DFT results

wurtzite aluminum nitride, Na at the Al position, charge +1, spin 3/2, about C3v symmetry, nucleus: Al with 4 N at 1.86 to 1.90 Å, 3.22 Å from the atom with the most spin, mean of 3 alike | HSE (remark: the isotropic part lacks core polarization) | ²⁷Al isotropic hyperfine coupling constant -3.72 MHz | ²⁷Al anisotropic hyperfine constant b (A∥ = a + 2b) 0.21 MHz